Calculated properties

* non-crystalline InGaZnO4, O vacancy holding one H (charge 0; as H on metal; the missing O was bonded to 1 Ga and 3 Zn; nearest metals Zn at 1.7 Å, Zn at 1.9 Å, Ga at 2.1 Å, Zn at 2.2 Å and In at 3.4 Å): HSE06 on r²SCAN geometries (remark: not checked against measurements; a learned potential made the glass; it may ionize in a larger cell; this form is never the stable one in HSE06) standard deviation of the whole ESR pattern from In, Ga and H hyperfine splittings 22.5 mT, standard deviation of the whole ESR pattern from In, Ga and H hyperfine splittings (without the nucleus that adds most) 8.7 mT, participation ratio of the spin (as a share of a cell of about 170 atoms) 0.058